First-principles data

Formula  Symmetry  System  Theory  Remark  Voronoi spin population of the atom [electrons]
diamond cubic Si  Fd-3m  interstitial Pt, charge +1, spin 1/2, about C2h symmetry, nucleus: Si with 4 Si at 2.35 to 2.37 Å, 3.75 Å from the atom with the most spin, mean of 4 alike  PBEsol on HSE06 geometries  probably depends on the cell's size  0.010